1. Pd6CuZn2 (space group Fmmm, no. 69): r²SCAN volume per atom 14.1 Å3/atom